Calculated properties

[r²SCAN] Ga vacancy near the a-Al2O3/a-InGaZnO4 heterojunction, distance from interface 1 into the amorphous InGaZnO4: 2.2 Å (remark: one site in one model; a metastable level in HSE06; the glass itself may hold the carrier; an unsure charge correction; the same calculation in HSE06 missed its lab check): ε(-1/-2) − E_VBM, a-InGaZnO4 = 1.13 eV, ε(-2/-3) − E_VBM, a-InGaZnO4 = 0.83 eV
[HSE] N_O with added F near the a-SiO2/a-InGaZnO4 interface, distance from interface 1 into the amorphous InGaZnO4: 3.0 Å (remark: one site in one model; a metastable level; the glass itself may hold the carrier; its depth differs with its charge; this method missed its lab check): ε(-1/-2) − E_VBM, a-InGaZnO4 = 1.74 eV
[TASK] zinc on the hafnium site near the interface of a-HfO2 on a-InGaZnO4, 5.5 Å deep in the a-HfO2 layer measured from interface 2, bonded to 7 O (remark: one site in one model; involves a charge at which the stack's own anions bond to each other; the same calculation in HSE06 missed its lab check): ε(0/-2) − E_VBM, a-InGaZnO4 = 0.73 eV